{"compound": "defect complex of an oxygen vacancy and an added nitrogen atom near the a-HfO2/a-In3GaZn2O8 heterointerface", "system": "2.9 angstroms inside the In3GaZn2O8 (amorphous) from interface 1", "method": "r2SCAN meta-GGA", "remark": "one site in one model; the glass itself may hold the carrier; the same calculation in HSE06 missed its lab check", "(+2/-1) charge transition level above the VBM of amorphous In3GaZn2O8 [eV]": 0.66}
{"compound": "defect complex of an oxygen vacancy and an added nitrogen atom near the a-Al2O3/a-In3GaZn2O8 heterointerface", "system": "0.6 angstroms inside the In3GaZn2O8 (amorphous) from interface 2", "method": "TASK", "remark": "one site in one model; the same calculation in HSE06 missed its lab check", "(0/-1) charge transition level above the VBM of amorphous In3GaZn2O8 [eV]": 1.01}